- bare C54-TiSi2(001) versus amorphous HfO2 with 6.7 OH per nm², initial uptake of tetrakis(dimethylamido)hafnium after the inhibitor butanal (100 Pa; a layer with a one-molecule gap in each cell wherever it stays), precursor at 10 Pa: transition-state theory on optB88-vdW//r2SCAN+rVV10 (no better than guessing on published processes) (remark: r2SCAN+rVV10 missed its lab check on sticking probabilities; first steps on ideal surfaces, not a film's selectivity; one patch of a glass that a learned potential made; the slab has a lower form; this approach missed its lab check on selectivity; uptake on HfO2 is rough; uptake on TiSi2(001) is rough) orders of magnitude in uptake-rate ratio, TiSi2(001) over HfO2, at 250 °C -11.1